DFT results

When a Ga atom (bonded to 4 O; 3.05 Å from the defect) at an O vacancy (charge 0; the missing O was bonded to 4 Ga; nearest metals Ga at 1.9 Å, Ga at 1.9 Å, Ga at 2.4 Å, Ga at 2.8 Å and Ga at 3.1 Å) in amorphous InGaO_x (In/Ga = 1/5) is calculated with r2SCAN (remark: not checked against measurements; a learned potential made the glass; includes a lasting rearrangement of the glass; with the core hole its sign may differ), the initial-state contribution to the Ga 1s binding energy shift from the average over Ga atoms in the defect-free film is -0.26 eV and the Ga 1s binding energy shift without final-state effects, relative to the same atom in the absence of the defect is -0.06 eV.
When a Ga atom (bonded to 4 O; 3.06 Å from the defect) at interstitial H (charge -1; as a hydroxyl; nearest metals Zn at 2.2 Å, Zn at 2.5 Å, Ga at 2.5 Å, Ga at 2.7 Å and Ga at 2.7 Å) in amorphous Ga-Zn oxide (Ga:Zn = 2:1) is calculated with r2SCAN (remark: not checked against measurements; a learned potential made the glass; the structure isn't a minimum in HSE06; metals trap two of the electrons; includes a lasting rearrangement of the glass; without the cell's charged background, about 0.2 eV higher per unit of positive charge; with the core hole its sign may differ), the initial-state contribution to the Ga 1s binding energy shift from the average over Ga atoms in the defect-free film is -0.25 eV and the Ga 1s binding energy shift without final-state effects, relative to the same atom in the absence of the defect is 0.04 eV.
When a Ga atom (neighbours O at 1.85, 1.87 and 1.88 Å; H at 1.64 Å; nearest metal Zn at 2.96 Å; 1.64 Å from the defect) at an O vacancy holding one H (charge +1; as H on metal; the missing O was bonded to 1 Ga and 3 Zn; nearest metals Ga at 1.8 Å, Zn at 2.0 Å, Zn at 2.3 Å, Zn at 3.1 Å and Ga at 3.4 Å) in amorphous GaZnO_x (Ga/Zn = 1/2) is calculated with r2SCAN (remark: not checked against measurements; a learned potential made the glass; includes a lasting rearrangement of the glass; without the cell's charged background, about 0.2 eV higher per unit of positive charge; with the core hole its sign may differ), the initial-state contribution to the Ga 1s binding energy shift from the average over Ga atoms in the defect-free film is 0.81 eV and the Ga 1s binding energy shift without final-state effects, relative to the same atom in the absence of the defect is 0.47 eV.